{"compound": "Ag3OsBr6Cl2", "space_group": "C2/m", "method": "r2SCAN+rVV10", "⟨V_Bader⟩(Ag) [Å^3]": 19.8, "⟨V_Bader⟩(Os) [Å^3]": 15.1, "⟨V_Bader⟩(Br) [Å^3]": 30.8, "⟨V_Bader⟩(Cl) [Å^3]": 27.2}
{"compound": "tetragonal IrTi2", "space_group": "I4/mmm", "method": "r²SCAN", "interband imaginary permittivity ε″ at 3 eV": 18, "interband imaginary permittivity ε″ at 5 eV": 13}
{"compound": "Rb2CdBr3Cl", "space_group": "Immm", "method": "r2SCAN with spin–orbit coupling", "valence-band spin-splitting energy [meV]": 0.00, "valence-band spin-splitting coefficient α [eV Å]": 0.00, "spin splitting ΔCB [meV]": 0.00, "conduction band spin splitting parameter αc [eV Å]": 0.00}
{"compound": "orthorhombic AlF6KV", "space_group": "Imma", "method": "r2SCAN+U shifted to the HSE06 gap", "E_onset (direct absorption, α = 1/μm) [eV]": 5.19, "calculated E_onset − Eg [eV]": 1.66, "E_onset (direct absorption, α = 10/μm) [eV]": 9.67, "589 nm absorption coefficient due to k-conserving transitions [per μm]": 0.00, "ideal PCE at 0.5 μm absorber thickness (direct transitions only) [%]": 0.0}
{"compound": "trigonal B2Cs3O6Sr", "space_group": "P-3m1", "method": "r²SCAN", "unscreened Drude plasma frequency ħω_p [eV]": 0.67, "minimum unscreened plasma energy over polarizations [eV]": 0.13, "energy of the lowest plasmon mode [eV]": 0.44, "above-plasmon transparency window width [eV]": 0.35, "αs (opaque sample) [%]": 92, "VLT (10 nm film) [%]": 99}
{"compound": "tetragonal SiTiV", "space_group": "I4/mmm", "method": "r²SCAN", "V–V nearest-neighbor distance [angstrom]": 2.50, "V–Si nearest-neighbor distance [angstrom]": 2.55, "Ti–Si nearest-neighbor distance [angstrom]": 2.57}
{"compound": "monoclinic Li3S4U", "space_group": "P2/c", "method": "r²SCAN", "formation energy per atom [eV per atom]": -1.6}
{"compound": "monoclinic Bi3La4N2", "space_group": "C2/m", "method": "r2SCAN+rVV10", "interband imaginary permittivity ε″ at 3 eV": 9.6, "interband imaginary permittivity ε″ at 5 eV": 8.8}
{"compound": "In2Cr2TiS6", "space_group": "C2/m", "method": "r²SCAN", "formation energy per atom [eV per atom]": -1.0}
{"compound": "monoclinic ScCmCl6", "space_group": "C2", "method": "r2SCAN+rVV10", "net magnetic moment [μB per formula unit]": 7, "magnetic polarization J [T]": 0.36}
{"compound": "Y4Bi2SbSe", "space_group": "P2/m", "method": "r2SCAN+rVV10", "free-carrier plasma frequency [eV]": 3.52, "root-mean-square Fermi velocity [×10⁵ m/s]": 7.36, "ρ0λ product [×10⁻¹⁶ Ω m²]": 29.4, "lowest Drude plasma frequency [eV]": 3.45, "highest plasma frequency ωp in any direction [eV]": 3.58, "figure of merit ρλ along the optimal transport axis [×10⁻¹⁶ Ω m²]": 28.5}
{"compound": "tetragonal As2InLaO8", "space_group": "I-4", "method": "r²SCAN", "C11 [GPa]": 230, "C12 [GPa]": 139, "C13 [GPa]": 105, "C33 [GPa]": 172, "C44 [GPa]": 25.4, "C66 [GPa]": 70.2}
{"compound": "CrRuIr6", "space_group": "P4/mmm", "method": "r²SCAN", "shear modulus [GPa]": 228, "elastic modulus [GPa]": 558, "Poisson coefficient": 0.22, "ρ [g/cm3]": 19.5, "K [GPa]": 336, "universal elastic anisotropy index": 0.23}
{"compound": "monoclinic B2FeO6Sn2", "space_group": "C2/m", "method": "r2SCAN+U+rVV10", "dE_g/dP [meV/GPa]": -191, "calculated V(dE_g/dV) [eV]": 6.40, "calculated dE_g^dir/d ln V [eV]": 6.30, "logarithmic volume derivative of the magnetic moment": 0.01, "K [GPa]": 33.5}
{"compound": "Hf3Co2Ir", "space_group": "P4/mmm", "method": "r²SCAN", "magnitude of the spin contribution to the cobalt magnetic moment in the presence of SOC [Bohr magnetons]": 1.55, "magnitude of the spin contribution to the iridium magnetic moment in the presence of SOC [Bohr magnetons]": 0.35, "total spin magnetization with SOC [μB per formula unit]": 2.76}
{"compound": "orthorhombic O6RbSbW", "space_group": "Ima2", "method": "r2SCAN with spin–orbit coupling", "valence-band spin-splitting energy [meV]": 0.00, "spin splitting ΔCB [meV]": 32, "conduction band spin splitting parameter αc [eV Å]": 0.26}
{"compound": "Y3RuIn3Sn2", "space_group": "P-62m", "method": "r²SCAN", "C_abs/V of a small sphere in water (400–700 nm) [μm²/μm³]": 9.3, "C_abs/V of a small sphere in water (700–1350 nm) [μm²/μm³]": 3.7}
{"compound": "orthorhombic Ba3In3Zn2", "space_group": "Cmcm", "method": "r²SCAN", "Zn–In nearest-neighbor distance [angstrom]": 2.76, "Ba–Zn nearest-neighbor distance [angstrom]": 3.49, "Ba–In nearest-neighbor distance [angstrom]": 3.52}
{"compound": "cubic DyLiRhSb", "space_group": "F-43m", "method": "HSE06", "remark": "4f levels left out", "calculated minimum direct band gap [eV]": 1.35, "calculated Eg^SOC [eV]": 1.04, "calculated minimum direct band gap with spin-orbit coupling [eV]": 1.33}
{"compound": "monoclinic KNaSe3V", "space_group": "C2/c", "method": "r2SCAN+rVV10", "formation energy per atom [eV per atom]": -1.1}
{"compound": "orthorhombic Br2Cs2I2Pd", "space_group": "Pmm2", "method": "r2SCAN+rVV10", "b-axis electron effective mass [m_e]": 0.57, "electron m* (∥ c) [m_e]": 0.63, "electron effective mass me* along the a direction [m_e]": 13}
{"compound": "orthorhombic BaCaCuTe3", "space_group": "Cmcm", "method": "r2SCAN+rVV10", "free-carrier plasma frequency [eV]": 1.92, "root-mean-square Fermi velocity [×10⁵ m/s]": 2.87, "ρ0λ product [×10⁻¹⁶ Ω m²]": 39.8, "lowest Drude plasma frequency [eV]": 1.19, "highest plasma frequency ωp in any direction [eV]": 2.58, "figure of merit ρλ along the optimal transport axis [×10⁻¹⁶ Ω m²]": 23.0}
{"compound": "NaSn2SbBr8", "space_group": "P2/m", "method": "r2SCAN+rVV10", "me* at 3° from [101] [m_e]": 0.21, "me* at 7° from [10−1] [m_e]": 2.7, "b-axis electron effective mass [m_e]": 5.0}
{"compound": "trigonal Bi2Cl9CsTl2", "space_group": "P-3m1", "method": "r2SCAN+rVV10", "electron mass m* in the basal (ab) plane [m_e]": 0.95, "electron m* (∥ c) [m_e]": 0.55}